r2SCAN+D3(BJ) gives Nb substituting for Mo (next to 6 S) in Mo2S3Te (P3m1) (1 in 8) a cell parameter a of 3.282 Å, a lattice parameter c of 12.58 Å, a ⟨dNN⟩ (dopant site, 6-fold coordination) of 2.456 Å and a relative change in volume per atom of 0.325 %.